DFT results

1. PbCoBr4 [Cmcm]: r2SCAN+U+rVV10 Pb 6s orbital occupancy per atom 2.0, centroid of the occupied Pb 6s PDOS (E_VBM = 0) -6.73 eV, Pb 6p orbital occupancy per atom 1.3, Co 3d orbital occupancy per atom 7.3, centroid of the occupied Co 3d PDOS (E_VBM = 0) -3.64 eV, Br 4p orbital occupancy per atom 5.5
2. CsTlMgBr6 [P312]: r2SCAN+rVV10 theoretical minimum vertical band gap in the presence of SOC 2.01 eV
3. intermetallic YScRuRh [P4mm]: r²SCAN L* value 72, color coordinate a* 2, CIELAB b* (+ yellow, − blue) 7, chroma (C*ab) 8
4. strontium copper gold antimonide (Sr2CuAu3Sb4) [P-4m2]: r2SCAN+rVV10 unscreened plasma energy of the conduction electrons 4.33 eV, lowest of the three principal unscreened plasma energies 2.23 eV, lowest-energy plasmon 12.28 eV, solar absorptance of an opaque sample 48 %, visible light transmittance of a 10 nm film 24 %, width of the energy range where the principal components of Re ε differ in sign 0.36 eV
5. B7Li3O12 [P-1]: r²SCAN effective mass of holes at 44° to the ac-plane normal 3.4 m_0, hole effective mass at 33 degrees from the crystallographic a direction 11 m_0
6. FeMn5O24P6 [P1]: r2SCAN+U energy above the ground-state hull 48 meV/atom, density 3.47 g/cm^3
7. actinium palladium tantalum oxide (AcPdTaO6) [P-31c]: r²SCAN ΔEf -2.48 eV atom⁻¹
8. Rb3NaCu2F9 [P-3m1]: r²SCAN maximum local spin magnetic moment μ_spin within a sphere 0.98 μ_B